According to PBEsol on rescaled RPBE geometries, one nitrogen atom captured by a single vacancy in cobalt (P63/mmc, no. 194) (ferromagnetic, vacancies in equilibrium, under 1 bar each of NH3 and H2, if no compound forms) (remark: not checked against measurements) has a log₁₀ solubility of N (N/host atomic ratio) at 100 °C of -33.4, a log₁₀ solubility of N (N/host atomic ratio) at 400 °C of -17.6 and a log₁₀ solubility of N (N/host atomic ratio) at 800 °C of -10.1.
According to RPBE on rescaled r²SCAN geometries, interstitial N in tungsten (Im-3m, no. 229) (under 1 bar each of NH3 and H2, if no compound forms) (remark: the same calculation in r2SCAN missed its lab check on heats of solution) has a log₁₀ solubility of N (N/host atomic ratio) at 100 °C of -29.4, a log₁₀ solubility of N (N/host atomic ratio) at 400 °C of -15.5 and a log₁₀ solubility of N (N/host atomic ratio) at 800 °C of -8.9.